DFT results

We ran DFT (r2SCAN) on ScAu3 (space group Pmmn) and found that its shear modulus μ is 41 GPa and its elastic modulus is 112 GPa.

When GaNaTe2 (space group I-42d, No. 122) is calculated with DFT (r2SCAN), the shear modulus μ is 7 GPa and the elastic modulus is 19 GPa.

We ran DFT (r2SCAN) on Se4Sn3 (space group R-3m, No. 166) and found that its shear modulus μ is 11 GPa and its elastic modulus is 30 GPa.

We ran DFT (r2SCAN) on HfNbPt6 (space group P63/mmc, No. 194) and found that its shear modulus μ is 111 GPa and its elastic modulus is 293 GPa.

We ran DFT (r2SCAN) on As3BaRh5 (space group Cmcm, No. 63) and found that its shear modulus μ is 58 GPa and its elastic modulus is 155 GPa.

We ran DFT (r2SCAN) on AsCu3SSe3 (space group Cm, No. 8) and found that its shear modulus μ is 28 GPa and its elastic modulus is 75 GPa.

We ran DFT (r2SCAN) on A15 BiNb3 and found that its shear modulus μ is 70 GPa and its elastic modulus is 184 GPa.

When La4As3S (space group Cmmm) is calculated with DFT (r2SCAN), the shear modulus μ is 44 GPa and the elastic modulus is 110 GPa.

When PdSO3 (space group P21/m) is calculated with r2SCAN+rVV10, the shear modulus μ is 24 GPa and the elastic modulus is 62 GPa.

When BNbTa3 (space group Cmcm, No. 63) is calculated with r2SCAN+rVV10, the shear modulus μ is 104 GPa and the elastic modulus is 269 GPa.

When BeHgS2 (space group I-42d, No. 122) is calculated with r2SCAN+rVV10, the shear modulus μ is 34 GPa and the elastic modulus is 90 GPa.

We ran r2SCAN+rVV10 on BaAl2Te4 (space group P4/nbm) and found that its shear modulus μ is 16 GPa and its elastic modulus is 40 GPa.

We ran DFT (r2SCAN) on Co4Sc3Ta (space group P4/mmm, No. 123) and found that its shear modulus μ is 75 GPa and its elastic modulus is 188 GPa.

When HgSnTe4Tl2 (space group I-42m, No. 121) is calculated with r2SCAN+rVV10, the shear modulus μ is 15 GPa and the elastic modulus is 37 GPa.

We ran DFT (r2SCAN) on MgZnS2 (space group Pna21) and found that its shear modulus μ is 26 GPa and its elastic modulus is 70 GPa.

We ran DFT (r2SCAN) on Na2Pd6P (space group Fm-3m) and found that its shear modulus μ is 28 GPa and its elastic modulus is 78 GPa.